DFT results

hybrid DFT (HSE06) run on AuI (P42/ncm) finished: computed band gap = 1.86 eV
GW (G0W0@PBE) run on ZnSe, -2.25% biaxial (110) strain at constant perpendicular cell length finished: computed band gap = 2.53 eV [experimental value: unstrained ZnSe (cubic, F-43m): band gap 2.67 eV (300 K)]